Calculations on Ge-doped AlSb (F-43m, 2.7×10²⁰ cm⁻³, 1.56% of Al sites substituted) (periodic doping, neutral charge state, lattice vectors held at pristine r2SCAN+rVV10 values, SOC off) with r2SCAN meta-GGA (remark: not checked against measurements) yield a ΔE_V on doping (host-core aligned) of -0.008 eV, a retained spectral weight at the valence band maximum (VBM) of 100 %, a Ge contribution to the valence band maximum of 0.3 %, a change in CBM energy due to doping, with the host atom cores as reference of 0.009 eV, a fraction of spectral weight preserved at the conduction band edge of 93 % and a Ge character of the CBM of 2.0 %.
Calculations on ZnTe (F-43m) at 6.25% Cu occupancy of the Zn site (1.1×10²¹ Cu atoms per cm³) (periodic doping, neutral charge state, lattice vectors held at pristine r2SCAN+rVV10 values, SOC off) with TASK on r²SCAN geometries (remark: not checked against measurements) yield a ΔE_V on doping (host-core aligned) of 0.252 eV, a retained spectral weight at the valence band maximum (VBM) of 85 %, a Cu contribution to the valence band maximum of 16 %, a change in CBM energy due to doping, with the host atom cores as reference of 0.092 eV, a fraction of spectral weight preserved at the conduction band edge of 98 % and a Cu character of the CBM of 1.3 %.
Calculations on C-doped AlP (F-43m, 7.6×10²⁰ cm⁻³, 3.12% of Al sites substituted) (neutral dopants on a regular lattice, r2SCAN cell of the dopant-free crystal, SOC off) with LAK on r²SCAN geometries (remark: not checked against measurements) yield a ΔE_V on doping (host-core aligned) of 0.034 eV, a retained spectral weight at the valence band maximum (VBM) of 97 %, a C contribution to the valence band maximum of 0.4 %, a VBM exchange splitting ΔE_ex (minority − majority) of 0.016 eV, a change in CBM energy due to doping, with the host atom cores as reference of -0.006 eV and a fraction of spectral weight preserved at the conduction band edge of 92 %.
Calculations on cubic SrTiO3 (Pm-3m) doped with Zr on 12.5% of the Ti sites (2.1×10²¹ cm⁻³) (neutral dopants on a regular lattice, r2SCAN cell of the dopant-free crystal, SOC off) with TASK on r²SCAN geometries (remark: not checked against measurements; forms that distort the whole host were lower) yield a ΔE_V on doping (host-core aligned) of -0.051 eV, a retained spectral weight at the valence band maximum (VBM) of 99 %, a Zr contribution to the valence band maximum of 0.0 %, a change in CBM energy due to doping, with the host atom cores as reference of 0.062 eV, a fraction of spectral weight preserved at the conduction band edge of 70 % and a Zr character of the CBM of 0.5 %.
Calculations on substitutionally H-doped Zn2SnO4 (P4122) (6.25% of O sites, 3.1×10²¹ cm⁻³) (q = 0 dopants repeated periodically, site bonded to 3 Zn and 1 Sn, r2SCAN lattice constants of the undoped host, site point group 1, spin-orbit omitted) with LAK on r²SCAN geometries (remark: not checked against measurements; its carriers are neither clearly free nor bound) yield a ΔE_V on doping (host-core aligned) of -0.038 eV, a retained spectral weight at the valence band maximum (VBM) of 80 %, a H contribution to the valence band maximum of 0.0 %, a change in CBM energy due to doping, with the host atom cores as reference of 0.429 eV, a fraction of spectral weight preserved at the conduction band edge of 86 % and a H character of the CBM of 4.6 %.
Calculations on indium-doped cubic-phase ZnS (F-43m) (In on 3.12% of Zn sites, 8.0×10²⁰ In atoms per cm³) (neutral dopants on a regular lattice, r2SCAN cell of the dopant-free crystal, SOC off) with TASK on r²SCAN geometries (remark: not checked against measurements) yield a ΔE_V on doping (host-core aligned) of 0.003 eV, a retained spectral weight at the valence band maximum (VBM) of 98 %, an In contribution to the valence band maximum of 0.4 % and a VBM exchange splitting ΔE_ex (minority − majority) of 0.016 eV.
Calculations on β-Ga2O3 (C2/m) with Ta on 8.33% of the Ga sites (3.2×10²¹ cm⁻³) (periodic array of neutral dopants, site beside 6 O, at the undoped r2SCAN lattice, site symmetry m, no spin-orbit coupling) with r2SCAN meta-GGA (remark: not checked against measurements; dopant states pin the Fermi level, so the carrier count is an estimate) yield a ΔE_V on doping (host-core aligned) of -0.157 eV, a retained spectral weight at the valence band maximum (VBM) of 92 %, a Ta contribution to the valence band maximum of 0.2 %, a VBM exchange splitting ΔE_ex (minority − majority) of 0.006 eV, a change in CBM energy due to doping, with the host atom cores as reference of 0.048 eV and a fraction of spectral weight preserved at the conduction band edge of 84 %.
With LAK on r²SCAN+rVV10 geometries, we obtain for 2H-WSe2 (P63/mmc) with Re on 3.12% of the W sites (5.0×10²⁰ cm⁻³) (bulk layered crystal, periodic array of neutral dopants, at the undoped r2SCAN+rVV10 lattice, site symmetry mm2, no spin-orbit coupling) (remark: not checked against measurements; another form is close in energy, and other methods may prefer it) a ΔE_V on doping (host-core aligned) of -0.023 eV, a retained spectral weight at the valence band maximum (VBM) of 98 %, a Re contribution to the valence band maximum of 2.6 %, a VBM exchange splitting ΔE_ex (minority − majority) of 0.037 eV, a change in CBM energy due to doping, with the host atom cores as reference of 0.003 eV and a fraction of spectral weight preserved at the conduction band edge of 85 %.
With LAK on r²SCAN geometries, we obtain for GaSb (F-43m) at 6.25% Si occupancy of the Ga site (1.1×10²¹ Si atoms per cm³) (periodic doping, neutral charge state, lattice vectors held at pristine r2SCAN+rVV10 values, SOC off) (remark: not checked against measurements) a ΔE_V on doping (host-core aligned) of -0.099 eV, a retained spectral weight at the valence band maximum (VBM) of 98 %, a Si contribution to the valence band maximum of 0.7 %, a change in CBM energy due to doping, with the host atom cores as reference of -0.194 eV, a fraction of spectral weight preserved at the conduction band edge of 91 % and a Si character of the CBM of 5.2 %.
With TASK on r²SCAN geometries, we obtain for InSb (F-43m) with Zn on 6.25% of the In sites (9.0×10²⁰ cm⁻³) (periodic array of neutral dopants, at the undoped r2SCAN+rVV10 lattice, no spin-orbit coupling) (remark: not checked against measurements) a ΔE_V on doping (host-core aligned) of 0.086 eV, a retained spectral weight at the valence band maximum (VBM) of 99 %, a Zn contribution to the valence band maximum of 1.6 %, a change in CBM energy due to doping, with the host atom cores as reference of 0.096 eV, a fraction of spectral weight preserved at the conduction band edge of 99 % and a Zn character of the CBM of 2.7 %.
Calculations on GaAlAs2 (P-4m2) with C on 3.12% of the As sites (6.8×10²⁰ cm⁻³) (ordered alloy, periodic array of neutral dopants, at the undoped r2SCAN lattice, no spin-orbit coupling) with TASK on r²SCAN geometries (remark: not checked against measurements) yield a ΔE_V on doping (host-core aligned) of 0.052 eV, a retained spectral weight at the valence band maximum (VBM) of 98 %, a C contribution to the valence band maximum of 1.8 %, a change in CBM energy due to doping, with the host atom cores as reference of 0.012 eV, a fraction of spectral weight preserved at the conduction band edge of 98 % and a C character of the CBM of 1.5 %.
With TASK on r²SCAN geometries, we obtain for Te-doped AlAs (F-43m, 3.4×10²⁰ cm⁻³, 1.56% of As sites substituted) (neutral dopants on a regular lattice, r2SCAN cell of the dopant-free crystal, SOC off) (remark: not checked against measurements) a ΔE_V on doping (host-core aligned) of -0.023 eV, a retained spectral weight at the valence band maximum (VBM) of 99 %, a Te contribution to the valence band maximum of 0.9 %, a change in CBM energy due to doping, with the host atom cores as reference of -0.053 eV, a fraction of spectral weight preserved at the conduction band edge of 99 % and a Te character of the CBM of 1.6 %.
Calculations on 2H-MoSe2 (P63/mmc) with Cl on 1% of the Se sites (3.2×10²⁰ cm⁻³) (bulk layered crystal, periodic array of neutral dopants, at the undoped r2SCAN+rVV10 lattice, site symmetry 3m, no spin-orbit coupling) with TASK on r²SCAN+rVV10 geometries (remark: not checked against measurements; another form is close in energy, and other methods may prefer it; its carriers are neither clearly free nor bound) yield a ΔE_V on doping (host-core aligned) of -0.011 eV, a retained spectral weight at the valence band maximum (VBM) of 99 %, a Cl contribution to the valence band maximum of 0.1 % and a VBM exchange splitting ΔE_ex (minority − majority) of 0.018 eV.
Calculations on Se-doped InSb (F-43m, 9.0×10²⁰ cm⁻³, 6.25% of Sb sites substituted) (periodic doping, neutral charge state, lattice vectors held at pristine r2SCAN+rVV10 values, SOC off) with TASK on r²SCAN geometries (remark: not checked against measurements) yield a ΔE_V on doping (host-core aligned) of -0.141 eV, a retained spectral weight at the valence band maximum (VBM) of 94 %, a Se contribution to the valence band maximum of 2.0 %, a change in CBM energy due to doping, with the host atom cores as reference of -0.294 eV, a fraction of spectral weight preserved at the conduction band edge of 93 % and a Se character of the CBM of 2.8 %.
With r2SCAN meta-GGA, we obtain for In2O3 (Ia-3) with Si on 1.56% of the In sites (4.8×10²⁰ cm⁻³) (periodic array of neutral dopants, site beside 6 O, at the undoped r2SCAN lattice, site symmetry -3, no spin-orbit coupling) (remark: not checked against measurements; another form is close in energy, and other methods may prefer it) a ΔE_V on doping (host-core aligned) of 0.007 eV, a retained spectral weight at the valence band maximum (VBM) of 92 %, a Si contribution to the valence band maximum of 0.0 %, a change in CBM energy due to doping, with the host atom cores as reference of -0.039 eV, a fraction of spectral weight preserved at the conduction band edge of 99 % and a Si character of the CBM of 0.5 %.
With r2SCAN meta-GGA, we obtain for In-site-doped InGaZnO4 (R3m, Ge/(Ge + In) = 4 at.%, N_Ge = 4.9×10²⁰ cm⁻³) (crystalline, separate Ga and Zn layers, periodic dopants (q = 0), undoped r2SCAN cell, w/o SOC) (remark: not checked against measurements) a ΔE_V on doping (host-core aligned) of 0.000 eV, a retained spectral weight at the valence band maximum (VBM) of 99 %, a Ge contribution to the valence band maximum of 0.0 %, a change in CBM energy due to doping, with the host atom cores as reference of -0.067 eV, a fraction of spectral weight preserved at the conduction band edge of 98 % and a Ge character of the CBM of 1.5 %.